{"formula": "RuN3O3I", "sg": "P63mc, #186", "xc": "r²SCAN+D3(BJ)", "volume [Å³/atom]": 21}
{"formula": "Ag2Se3", "sg": "Immm, #71", "xc": "DFT-r2SCAN", "lattice constant a [Å]": 2.970, "lattice constant b [Å]": 8.508, "lattice constant c [Å]": 8.978, "density [g/cm³]": 6.625, "mean distance to the nearest neighbour [Å]": 2.647}
{"formula": "TiCoNiCu", "sg": "Pmmm, #47", "xc": "DFT (LDA)", "formation energy [eV/atom]": -0.4}
{"formula": "Ga2SiSe", "sg": "I-42d", "xc": "DFT-PBEsol", "lowest optical phonon at the zone centre (negative if imaginary) [cm⁻¹]": 65.88, "onset of strong absorption (10 per μm) [eV]": 1.693, "reflectance at 589 nm [%]": 44.05, "refractive index at 589 nm": 4.191, "extinction coefficient at 589 nm": 1.736, "refractive index at 193 nm": 1.020}